DFT results

A neutral Ga-on-As antisite (site 1 of 6) in AlGa6As6Sb [No. 160] (42-atom cell) was studied in r2SCAN, where its mean outward NN displacement Δr around the defect equals -0.030 angstrom and its maximum atomic displacement in the host lattice equals 0.059 angstrom.
Within HSE06, the (110) face of Ga2SiSe [No. 122] (6.0 Å film) is found to have a calculated lowest direct band-gap energy E_dir of 0.895 eV.